| formula | symmetry | functional | remark | result |
|---|---|---|---|---|
| half-Heusler HfIrSb | - | r2SCAN | signs depend on the cell's orientation | electro-optical coefficient r41 1.53 pm/V |
| NaNbO3 | R3c | r2SCAN | signs depend on the cell's orientation | electro-optical coefficient r33 34.3 pm/V; electro-optical coefficient r51 26.9 pm/V; electro-optical coefficient r13 16.1 pm/V; electro-optical coefficient r22 10.5 pm/V |
| PtSiS | Pca2<sub>1</sub> | r2SCAN | signs depend on the cell's orientation | electro-optical coefficient r23 0.45 pm/V; electro-optical coefficient r33 -0.45 pm/V; electro-optical coefficient r13 0.15 pm/V; electro-optical coefficient r42 -0.03 pm/V; electro-optical coefficient r51 0.00 pm/V |
| Na2ZnGe2S6 | Cc | r2SCAN | signs depend on the cell's orientation | electro-optical coefficient r23 -0.40 pm/V; electro-optical coefficient r33 0.31 pm/V; electro-optical coefficient r42 0.27 pm/V; electro-optical coefficient r31 -0.06 pm/V |
| ordered Mg<sub>0.5</sub>Cd<sub>0.5</sub>Te | P-4m2 | r2SCAN and r2SCAN+rVV10 | signs depend on the cell's orientation | electro-optical coefficient r51 3.75 pm/V; electro-optical coefficient r13 3.48 pm/V |
| B4 MgS | - | r2SCAN | signs depend on the cell's orientation | electro-optical coefficient r33 1.59 pm/V; electro-optical coefficient r13 -0.35 pm/V; electro-optical coefficient r51 -0.28 pm/V |
| ordered Mg<sub>0.5</sub>Cd<sub>0.5</sub>O | I-42d | r2SCAN | signs depend on the cell's orientation | electro-optical coefficient r41 2.40 pm/V; electro-optical coefficient r63 2.34 pm/V |
| BaTa<sub>2</sub>N<sub>4</sub> | Cc | r2SCAN | signs depend on the cell's orientation | electro-optical coefficient r11 -4.25 pm/V; electro-optical coefficient r23 -2.64 pm/V; electro-optical coefficient r42 -1.87 pm/V; electro-optical coefficient r31 1.62 pm/V; electro-optical coefficient r53 1.44 pm/V; electro-optical coefficient r33 0.85 pm/V |
| ZnBeS2 | R3m | r2SCAN | signs depend on the cell's orientation | electro-optical coefficient r33 -1.08 pm/V; electro-optical coefficient r22 0.42 pm/V; electro-optical coefficient r51 0.28 pm/V; electro-optical coefficient r13 0.25 pm/V |
| Ag<sub>2</sub>CdSiTeSe<sub>3</sub> | Cm | r2SCAN and r2SCAN+rVV10 | signs depend on the cell's orientation | electro-optical coefficient r13 -4.10 pm/V; electro-optical coefficient r51 -3.88 pm/V; electro-optical coefficient r11 -2.44 pm/V; electro-optical coefficient r23 2.13 pm/V; electro-optical coefficient r42 1.79 pm/V; electro-optical coefficient r53 -1.50 pm/V |
| La<sub>6</sub>MgSn<sub>2</sub>S<sub>14</sub> | P3 | r2SCAN | signs depend on the cell's orientation | electro-optical coefficient r33 1.15 pm/V; electro-optical coefficient r13 -0.93 pm/V; electro-optical coefficient r51 0.27 pm/V; electro-optical coefficient r41 0.12 pm/V; electro-optical coefficient r22 -0.06 pm/V; electro-optical coefficient r11 0.03 pm/V |
| SrZnO<sub>2</sub> | P3<sub>1</sub>21 | r2SCAN | signs depend on the cell's orientation | electro-optical coefficient r11 -2.96 pm/V; electro-optical coefficient r41 0.65 pm/V |
| Ag<sub>2</sub>CuPO<sub>4</sub> | P1 | r2SCAN | signs depend on the cell's orientation | electro-optical coefficient r22 -7.60 pm/V; electro-optical coefficient r61 -4.70 pm/V; electro-optical coefficient r11 4.31 pm/V; electro-optical coefficient r43 -3.73 pm/V; electro-optical coefficient r62 3.18 pm/V; electro-optical coefficient r51 2.53 pm/V |
| RhSi<sub>3</sub>P<sub>2</sub> | P1 | r2SCAN | signs depend on the cell's orientation | electro-optical coefficient r52 0.15 pm/V; electro-optical coefficient r62 0.11 pm/V; electro-optical coefficient r51 -0.09 pm/V; electro-optical coefficient r63 0.08 pm/V; electro-optical coefficient r41 0.03 pm/V; electro-optical coefficient r13 0.03 pm/V |
| Ba<sub>4</sub>Bi<sub>2</sub>O | I4mm | r2SCAN and r2SCAN+rVV10 | signs depend on the cell's orientation | electro-optical coefficient r33 -4.88 pm/V; electro-optical coefficient r51 4.26 pm/V; electro-optical coefficient r13 2.89 pm/V |
| Cu4TiS4 | I-42m | r2SCAN | signs depend on the cell's orientation | electro-optical coefficient r41 -4.65 pm/V; electro-optical coefficient r63 -4.64 pm/V |
| AsP<sub>2</sub>O<sub>7</sub> | P1 | r2SCAN | signs depend on the cell's orientation | electro-optical coefficient r42 2.29 pm/V; electro-optical coefficient r23 2.03 pm/V; electro-optical coefficient r62 1.84 pm/V; electro-optical coefficient r51 -1.64 pm/V; electro-optical coefficient r13 1.45 pm/V; electro-optical coefficient r61 1.29 pm/V |
| tetragonal Lu<sub>2</sub>Ge<sub>2</sub>O<sub>7</sub> | - | r2SCAN | signs depend on the cell's orientation | electro-optical coefficient r41 0.08 pm/V |
| SnTaV<sub>3</sub>O<sub>12</sub> | R3c | r2SCAN | signs depend on the cell's orientation | electro-optical coefficient r33 8.01 pm/V; electro-optical coefficient r51 4.63 pm/V; electro-optical coefficient r13 4.22 pm/V; electro-optical coefficient r22 0.78 pm/V |
| Sn2SeS3 | Cm | r2SCAN and r2SCAN+rVV10 | signs depend on the cell's orientation | electro-optical coefficient r62 0.10 pm/V; electro-optical coefficient r21 -0.09 pm/V; electro-optical coefficient r51 -0.07 pm/V; electro-optical coefficient r33 -0.05 pm/V |
| CsLaP<sub>4</sub>O<sub>12</sub> | P2<sub>1</sub> | r2SCAN | signs depend on the cell's orientation | electro-optical coefficient r43 1.79 pm/V; electro-optical coefficient r32 1.02 pm/V; electro-optical coefficient r12 -0.38 pm/V; electro-optical coefficient r41 0.28 pm/V; electro-optical coefficient r22 -0.24 pm/V; electro-optical coefficient r63 0.11 pm/V |
| ordered Hf<sub>0.75</sub>Zr<sub>0.25</sub>O<sub>2</sub> | P1 | r2SCAN | signs depend on the cell's orientation | electro-optical coefficient r11 -0.24 pm/V; electro-optical coefficient r13 0.23 pm/V; electro-optical coefficient r63 -0.17 pm/V; electro-optical coefficient r51 0.16 pm/V; electro-optical coefficient r21 -0.13 pm/V; electro-optical coefficient r41 -0.12 pm/V |
| LiBF4 | P3121 | r2SCAN | signs depend on the cell's orientation | electro-optical coefficient r41 0.06 pm/V; electro-optical coefficient r11 -0.05 pm/V |
| InAl<sub>2</sub>P<sub>3</sub> | Cc | r2SCAN | signs depend on the cell's orientation | electro-optical coefficient r33 -1.63 pm/V; electro-optical coefficient r21 -1.15 pm/V; electro-optical coefficient r62 -1.12 pm/V; electro-optical coefficient r11 1.06 pm/V; electro-optical coefficient r51 0.78 pm/V; electro-optical coefficient r42 0.78 pm/V |